Computed values

orthorhombic carborundum (SiC) (Ama2) by PBEsol -> energy of formation 0.72 eV per atom [observed: SiC (phase not stated): formation enthalpy -65.3 kJ/mol, or -0.338 eV/atom (298 K, marked uncertain)]
SnSi (Imm2) by PBEsol (remark: doubtful: it includes the strain energy of another functional's geometry) -> energy of formation 0.20 eV per atom